compound, space group, theory, atomic volume [Å³ per atom]
orthorhombic TaSi, No. 65, DFT (PBEsol), 15.4